Simulation summary

crystal	symmetry	system	theory	result
Ge2Sb2Se5	No. 164	two-dimensional (2D) nanosheet, 2 layers	HSE06@PBE	electron affinity 4.55 eV
Ta3W13	No. 38	-	DFT (LDA)	density of states within about 0.4 eV of the Fermi level 0.418 states/eV per atom